* adsorbate-free amorphous HfO2, reaction [C4H9S]* + Hf(NMe2)4 → NMe2* + [C4H9S]Hf(NMe2)3 (Hf(NMe2)4 = tetrakis(dimethylamido)hafnium) at a full inhibitor layer of butanethiol (bound by BuSH → C4H9S* + H*; 0.8 per nm²), 1.19 nm² cell: optB88-vdW//r2SCAN+rVV10 (remark: not checked against measurements; one patch of a glass that a learned potential made) reaction energy (from the separated reactants to the separated products) 0.24 eV